| compound | symmetry | system | theory | remark | result | lab value |
|---|---|---|---|---|---|---|
| hexagonal Mg3YSi2 | P6/mmm | - | PBE | - | mean atomic volume 20.7 A^3/atom | - |
| monoclinic TaSbS5 | P2/m | - | PBEsol | - | theoretical density 4.766 g/cm3; mean nearest-neighbour (NN) spacing 2.429 Å; lattice parameter a 7.924 Å; cell length b 4.318 Å; unit-cell parameter c 9.429 Å; conventional-cell β 90.41 degrees | - |
| hexagonal AlBNSb | P-6m2 | - | r2SCAN | doubtful: the gap is so narrow that the bands may be crossed or inverted | calculated band gap 0.11 eV | - |
| orthorhombic ordered Ge0.0625Si0.9375 | Amm2 | -2.4% biaxial strain in the (010) plane | PBEsol | - | strain energy 14.97 meV per atom; average in-plane normal stress (+ tensile, − compressive) -4.772 GPa | - |
| In2PSb | P3m1 | - | PBE | - | lowest optical phonon frequency at Γ (imaginary shown as negative) 38.92 cm⁻¹ | - |
| trigonal La2Au2GeSn | P3m1 | - | rSCAN | - | calculated band gap 0.00 eV | - |
| rhombohedral Co7Mo3Nb2W | R3m | -0.75% biaxial strain in the (11-20) plane | PBEsol | - | DOS within ~0.4 eV of E_F 1.160 states/eV per atom; spin polarization P close to the Fermi level -5.70 %; maximum site-projected spin moment 0.954 μ_B; strain energy 2.403 meV per atom; average in-plane normal stress (+ tensile, − compressive) -4.154 GPa | - |
| trigonal Ti6CN5 | P-3m1 | - | PET-MAD-S 1.6 (machine-learned potential) | - | E_f -1.85 eV atom⁻¹ | - |
| fcc aluminum | - | - | PBE | - | K_0 80 GPa | bulk modulus 77 GPa (fcc) |
| trigonal ordered In0.5Al0.5As | P3m1 | +3.6% uniaxial strain along [0001] | optB88-vdW | doubtful: it includes the strain energy of another functional's geometry | strain energy -0.785 meV per atom | - |
| rock-salt YbSe | Fm-3m | +3% biaxial strain in the (001) plane, other dimensions held | PBEsol | doubtful | mean nearest-neighbour (NN) spacing 2.897 Å; minimum first-shell coordination distance d_min of Yb 2.897 Å; longest Yb–neighbour distance in the first coordination sphere 2.984 Å | - |
| tetragonal TiHfSr2O6 | I4/m | - | PBEsol | doubtful: it includes the strain energy of another functional's geometry | E_f -3.31 eV atom⁻¹ | - |
| monoclinic Cr2TaTiN4 | P2/m | at 2.5 GPa | PBE | - | mean atomic volume 9.4 A^3/atom | - |
| MgZn5O6 | R3 | -1% biaxial strain in the (0001) plane | PBE | - | electron effective mass m* 0.19 mₑ | - |
| HfW | Pm-3m | +2.4% biaxial strain in the (110) plane | r2SCAN | - | mean atomic volume 18.7 A^3/atom | - |
| W2RuAl5 | P4/mmm | +3.38% shear strain between [100] and [001] | PBEsol | - | mean nearest-neighbour (NN) spacing 2.683 Å; minimum first-shell coordination distance d_min of Al 2.682 Å; longest Al–neighbour distance in the first coordination sphere 2.881 Å | - |
| CdI2-type magnesium bromide | - | +0.5% biaxial strain in the (0001) plane | PET-MAD-S 1.6+D3(BJ) (machine-learned potential) | - | strain energy 0.330 meV per atom; average in-plane normal stress (+ tensile, − compressive) 0.393 GPa | - |
| La2MoFeSn2 | P-4m2 | - | PBE | - | net magnetization 0.35 μB/atom | - |
| diamond-cubic germanium | Fd-3m | - | PBEsol | - | K_0 67 GPa | bulk modulus 75 GPa (diamond, single crystal, adiabatic) |
| rock-salt potassium iodide | - | - | HSE06@PBE | - | calculated lowest direct bandgap 4.828 eV | band gap 6.3 eV (direct) |
| orthorhombic Ni2Fe | Cmcm | - | LAK | doubtful: it includes the strain energy of another functional's geometry | energy relative to the ordered I4/mmm structure -41.51 meV per atom | - |
| MnAg2Sn | Fm-3m | - | PBE | - | lowest optical phonon frequency at Γ (imaginary shown as negative) 95.09 cm⁻¹ | - |
| orthorhombic B3N2P | Imm2 | -0.8% uniaxial strain along [100] | mBJ | - | calculated band gap 1.58 eV | - |
| hexagonal Fe2Y | P63/mmc | - | SevenNet-l3i5 (machine-learned potential) | - | second-order elastic constant C44 30.26 GPa | - |